ordered Ge0.5Si0.5O2 [Cmmm], -2% (001) biaxial strain by PET-MAD-S 1.6 (machine-learned potential) -> mean lattice thermal conductivity at 300 K 59.14 W/(m K), mean lattice thermal conductivity at 300 K with a single isotope of each element 62.77 W/(m K)
tetragonal SiS2 [I-42d], +1.6% biaxial strain in the (110) plane by PET-OMAD-S+D3(BJ) (machine-learned potential) -> mean lattice thermal conductivity at 300 K 9.396 W/(m K), lattice thermal conductivity across the c axis at 300 K 8.005 W/(m K), lattice thermal conductivity along the c axis at 300 K 12.18 W/(m K), mean lattice thermal conductivity at 300 K with a single isotope of each element 9.545 W/(m K)
Al2ScN3 [P3m1], external pressure of 4 GPa by PET-MAD-S 1.6+D3(BJ) (machine-learned potential) -> mean lattice thermal conductivity at 300 K 95.45 W/(m K), lattice thermal conductivity across the c axis at 300 K 119.6 W/(m K), lattice thermal conductivity along the c axis at 300 K 47.07 W/(m K), mean lattice thermal conductivity at 300 K with a single isotope of each element 95.53 W/(m K)
chalcopyrite InCuSe2 [I-42d], external pressure of 2 GPa by PET-OMat-S (machine-learned potential) -> mean lattice thermal conductivity at 300 K 5.747 W/(m K), lattice thermal conductivity across the c axis at 300 K 5.676 W/(m K), lattice thermal conductivity along the c axis at 300 K 5.888 W/(m K), mean lattice thermal conductivity at 300 K with a single isotope of each element 5.787 W/(m K) [observed: InCuSe2 (I-42d) at ambient pressure: thermal conductivity = 3.7 W/(m K) (298 K), thermal conductivity = 0.086 W/(cm K) (273 K); InCuSe2 (chalcopyrite, I-42d) at ambient pressure: thermal conductivity = 3.7 W/(m K) (300 K)]
CaSe [R3m] by PET-MAD-S 1.6 (machine-learned potential) -> mean lattice thermal conductivity at 300 K 5.476 W/(m K), lattice thermal conductivity across the c axis at 300 K 5.558 W/(m K), lattice thermal conductivity along the c axis at 300 K 5.310 W/(m K), mean lattice thermal conductivity at 300 K with a single isotope of each element 5.711 W/(m K)
RbTlO2 [R-3m] by PET-OMAD-S (machine-learned potential) -> mean lattice thermal conductivity at 300 K 3.689 W/(m K), lattice thermal conductivity across the c axis at 300 K 4.153 W/(m K), lattice thermal conductivity along the c axis at 300 K 2.760 W/(m K), mean lattice thermal conductivity at 300 K with a single isotope of each element 3.703 W/(m K)
scheelite-type ZrGeO4 by PET-OMat-S (machine-learned potential) -> mean lattice thermal conductivity at 300 K 9.863 W/(m K), lattice thermal conductivity across the c axis at 300 K 11.80 W/(m K), lattice thermal conductivity along the c axis at 300 K 5.987 W/(m K), mean lattice thermal conductivity at 300 K with a single isotope of each element 10.04 W/(m K)
ordered BaTe0.25S0.75 [Pm-3m] by PET-OMAD-S+D3(BJ) (machine-learned potential) -> mean lattice thermal conductivity at 300 K 3.104 W/(m K), mean lattice thermal conductivity at 300 K with a single isotope of each element 3.122 W/(m K)
Mg2STe [P3m1], at 1 GPa by PET-OMAD-S (machine-learned potential) -> mean lattice thermal conductivity at 300 K 7.062 W/(m K), lattice thermal conductivity across the c axis at 300 K 7.625 W/(m K), lattice thermal conductivity along the c axis at 300 K 5.937 W/(m K), mean lattice thermal conductivity at 300 K with a single isotope of each element 7.260 W/(m K)
Cd3ZnS4 [P-43m], at 1.5 GPa by PET-OMat-S (machine-learned potential) -> mean lattice thermal conductivity at 300 K 11.20 W/(m K), mean lattice thermal conductivity at 300 K with a single isotope of each element 11.75 W/(m K)
MgZn3O4 [Pmmm] by r²SCAN -> mean lattice thermal conductivity at 300 K 11.32 W/(m K), mean lattice thermal conductivity at 300 K with a single isotope of each element 11.46 W/(m K)
WZn2MgN4 [I-42m] by r²SCAN -> mean lattice thermal conductivity at 300 K 38.40 W/(m K), lattice thermal conductivity across the c axis at 300 K 37.26 W/(m K), lattice thermal conductivity along the c axis at 300 K 40.68 W/(m K), mean lattice thermal conductivity at 300 K with a single isotope of each element 40.19 W/(m K)